Formula & Symmetry & System & Theory & Remark & Result \\
\hline
partially I-substituted Si(111):H (one H per top Si atom, 7.8 H nm⁻² exchanged for I) & - & 1.15 nm² cell & r²SCAN+rVV10 & this method missed its lab check on level shifts & shift of the vacuum level from the unmodified surface (against the potential deep in the slab) 0.34 eV \\
rutile TiO$_2$/HfO$_2$ (100) superlattice & - & 3 and 3 cation planes in turn, stress-free, space group P2, the ideal rutile cell's axes & r²SCAN+rVV10 & not checked against measurements; the cell is polar, so this may be a frozen ferroelectric's response; undoped rutile TiO2 comes out much too soft & ionic polarization from formal charges 19.0 μC/cm² \\
orthorhombic ZrSi$_2$ & Cmcm, #63 & hydrogen trapped by the zirconium vacancy, H next to 1 Si and 1 Zr & DFT (r2SCAN) & - & shortest H-Si distance 1.62 Å; shortest H-Zr distance 2.03 Å; distance of H from the nearest ideal Si site (an occupied one) 1.55 Å; distance of H from the nearest vacated Zr site 1.8 Å \\
Hf$_{0.5}$Zr$_{0.5}$O$_2$:Ge (Pca2₁, Ge on 6.25% of cation sites) & - & (001) film at -3% biaxial strain, one quasi-random Hf15Zr15Ge2O64 cell, single domain, axis 1 the long one and 3 along the polarization as counted from fluorite & DFT (LDA) & not checked against measurements & elastic constant C11 470 GPa; elastic constant C22 387 GPa; elastic constant C33 398 GPa; elastic constant C23 162 GPa; elastic constant C13 149 GPa; elastic constant C12 222 GPa \\